Computed values

Crystal; Case; Theory; Remark; Result
the reaction W(N(CH3)2)2* → W(CH3NCH2)(N(CH3)2)* + H* on Si-terminated tetragonal WSi2(112); -; rev-vdW-DF2; this method puts whole depositions too far uphill; ΔrE for separately adsorbed species -0.29 eV
polar orthorhombic (Pca21) ZrO2 with In on 6.25% of the cation sites and Ta on 6.25% of the cation sites; stress-free, one quasi-random Zr28In2Ta2O64 cell, lowest unconstrained path found for polarization reversal in 32 formula units; r²SCAN+rVV10; -; "transition-state cell volume normalised by the number of cation sites 33.92 Å^3; computed VBM–CBM gap (at the transition state) 4.34 eV"
Ru(0001) with 4.0 F/nm² on the terrace; etch step *RuO2F + *F → RuO2F2(g) (the Ru is an adatom, and takes F from the terrace), surface unit cell of 1.01 nm²; r²SCAN+rVV10; not checked against measurements; reaction energy with the separated products as the final state 5.53 eV
the gas-phase reaction BiCl → Bi + Cl; -; a collision-limit estimate on CCSD(T)//PBE0-D3(BJ); "not checked against measurements; spin-orbit coupling is treated only roughly"; "maximum possible log10 k∞ at 200 °C, k∞ in s⁻¹ -16.0; maximum possible log10 k∞ at 300 °C, k∞ in s⁻¹ -10.6; maximum possible log10 k∞ at 400 °C, k∞ in s⁻¹ -6.8"
amorphous InGaZnO4; "Zn atom (bonded to 6 O; 3.34 Å from the defect) at an O vacancy (charge +2; the missing O was bonded to 2 In and 2 Ga; nearest metals Ga at 2.2 Å, In at 2.3 Å, Ga at 2.3 Å, In at 2.7 Å and Zn at 3.0 Å)"; r²SCAN; "such values missed their lab check; a learned potential made the glass; includes a lasting rearrangement of the glass"; "C_Q (e²qQ/h) of ⁶⁷Zn -12.4 MHz; η (EFG) 0.38"
adsorbed HfCl4 on a dried amorphous SiO2 surface having strained, exposed Si atoms and 1.4 free OH groups per nm²; molecular adsorbate, areal density 0.69 nm⁻²; ωB97M-V//r²SCAN+rVV10; "the same calculation in r2SCAN+rVV10 missed its lab check; one small patch, and a learned potential made the glass; the surface is metastable, as it has a lower form; at best metastable, as a reacted form is lower in r2SCAN+rVV10"; energy of adsorption, negative when adsorption is favorable -1.31 eV
indium gallium oxide (amorphous, 1 In per 1 Ga); "O atom (bonded to 3 In and 1 Ga; 3.01 Å from the defect) at an O vacancy (charge 0; the missing O was bonded to 1 In and 3 Ga; nearest metals In at 1.5 Å, Ga at 1.6 Å, Ga at 2.7 Å, Ga at 2.7 Å and Ga at 3.1 Å)"; HSE06 on r²SCAN geometries; "such values missed their lab check; a learned potential made the glass; includes a lasting rearrangement of the glass"; ¹⁷O NMR quadrupolar coupling parameter C_Q 4.39 MHz
adsorbed SiI3N(CH3)2 on the Si termination of C49-TiSi2(021) (indexed with a < c < b); -; detailed balance with unit sticking on optB88-vdW//rev-vdW-DF2; "the same calculation in rev-vdW-DF2 missed its lab check on binding energies; some starts fell apart, so it may be short-lived"; "log₁₀ of the desorption rate coefficient in s⁻¹ at 200 °C 8.9; log₁₀ of the desorption rate coefficient in s⁻¹ at 300 °C 10.5; log₁₀ of the desorption rate coefficient in s⁻¹ at 400 °C 11.6"